First-principles data

Cu1 Ge2 Ni3 Si2 Sr4 [Fmm2] by DFT-PBEsol => mean atomic volume 22.6 A^3/atom
In5 Ti2, slab model of the (100) surface, thickness ≈ 10 Å by DFT (r2SCAN) (remark: doubtful: the cells may be in different spin or electronic states, so their differences needn't come from the stated change) => density of electronic states g(E) within roughly 0.2 eV on either side of the Fermi level 0.830 states/eV per atom
As1 Bi1 Mn1 O5 [P$\bar{1}$], chromium-on-manganese substitution (CrMn), site fraction 1/4 by DFT (r2SCAN) => net spin magnetization integrated over the cell 1 μ_B, max. atomic spin moment m$_s$ 4.332 μ_B
Cu2 P1 S4 [I$\bar{4}$2m], arsenic-on-phosphorus substitution (AsP), site fraction 1/8 by HISS (remark: doubtful: it relaxed to a cell whose proportions differ from the given one's by over 8%) => density of electronic states g(E) within roughly 0.4 eV on either side of the Fermi level 0.488 states/eV per atom